Compound  System  Method  Remark  HOMO energy relative to the polar Pca2_1 phase, anion-aligned [eV]  Conduction-band offset relative to the polar Pca21 phase (anion-aligned) [eV]
antipolar orthorhombic (Pbca) Hf0.5Zr0.5O2 with Cr on 12.5% of the cation sites and compensating vacancies on 3.12% of the O sites  stress-free, one quasi-random Hf14Zr14Cr4O62 cell  HSE06 on r²SCAN+rVV10 geometries  not checked against measurements  0.04  0.31